DFT results

compound; system; theory; remark; quadrupole coupling C_Q of ¹⁷O [MHz]
non-crystalline In–Ga–Zn oxide with [In]:[Ga]:[Zn] = 1:3:6; O atom (bonded to 1 In and 3 Zn at 1.99 to 2.22 Å), defect-free, melt-quenched sample 2; HSE06 on r²SCAN geometries; "such values missed their lab check; a learned potential made the glass"; 3.47